Calculated properties

We ran LDA on the (010) facet of monoclinic NiV2Se4 (nickel vanadium selenide) (C2/m, No. 12) (film 5.0 angstroms in thickness) (remark: doubtful: it includes the strain energy of another functional's geometry) and found that its surface energy is 0.73 J/m².
We ran r2SCAN-L on tetragonal Co-Au compound CoAu8 (I4/mmm, No. 139) (remark: not the ground state; doubtful: it includes the strain energy of another functional's geometry) and found that its formation energy is 0.13 eV per atom.
We ran HSE06 on the point defect H_i^{0} in rhombohedral Ca-Pt-Zn compound Ca2Pt3Zn (R-3m, No. 166) (24-atom supercell, elemental reference states) (remark: doubtful: it includes the strain energy of another functional's geometry) and found that its formation energy is 0.10 eV.
We ran LDA on Sb substituting for Ir in IrAl3 (P63/mmc) (25% Sb) and found that its density of states within about 0.4 eV of the Fermi level is 0.270 states/eV per atom.
When half-Heusler AlLiSi is calculated with HSEsol, the computed widest gap near the Fermi level is 0.428 eV and the computed gap between filled and empty levels is 0.428 eV.
We ran r2SCAN+D3(BJ)-ATM on rhombohedral ThOI2 (R3m, No. 160) and found that its hole mass (harmonic mean over directions) is 0.531 m_e.
When monoclinic MoSi2O6 (C2/c, No. 15) is calculated with LDA, the density of states within about 0.4 eV of the Fermi level is 0.163 states/eV per atom.
We ran HSE06 on a cubic Mg-Pt-Pd-Al compound MgPtPdAl(110) slab (F-43m, No. 216) (film 4.4 angstroms in thickness) and found that its work function is 4.20 eV.
When Hf6InN (R-3) is calculated with PBEsol, the bulk modulus is 131 GPa.
We ran SOGGA on tetragonal Heusler SnRh2Fe (remark: doubtful: it includes the strain energy of another functional's geometry) and found that its formation energy is -0.31 eV per atom.
When the point defect Cd_Ag (site 2 of 5) in trigonal Pd-Ag-Sn compound Pd4Ag5Sn3 (P3m1, No. 156) (on 1 of 20 sublattice sites) is calculated with PBEsol (remark: doubtful), the substitution energy is -0.09 eV.
We ran PBEsol+DMFT on tetragonal Zr-Mn-Rh compound Zr2MnRh (P4/mmm, No. 123) and found that its largest lasting moment of a d shell in the paramagnet is 0.110 μB, its largest instantaneous moment of a d shell is 1.792 μB and its mass enhancement of the quasiparticles is 1.141.
When the point defect Vac_Cr^{0} in tetragonal Hf-Cr-Al compound HfCrAl6 (P4/mmm, No. 123) (32-atom supercell, elemental reference states) is calculated with MS-PBEl (remark: doubtful: it includes the strain energy of another functional's geometry), the formation energy is 1.36 eV.
When monoclinic TbInS2 (terbium indium sulfide) (C2/m, No. 12) is calculated with PBEsol, the density of states within about 0.4 eV of the Fermi level is 1.388 states/eV per atom, the spin polarisation near the Fermi level is -97.96 % and the largest spin moment on one atom is 5.759 μB.
We ran HSE06 on a (100)-oriented slab of TaRuRhGe (tantalum ruthenium rhodium germanide) (about 8 Å thick, with platinum in place of the outermost rhodium) and found that its work function is 4.90 eV.
When the point defect Vac_O^{0} (next to 3 Mg and 1 Sn) in monoclinic Sn2Mg2GeO8 (C2/m, No. 12) (26-atom supercell, elemental reference states) is calculated with rev-vdW-DF2 (remark: doubtful: it includes the strain energy of another functional's geometry), the formation energy is 4.04 eV.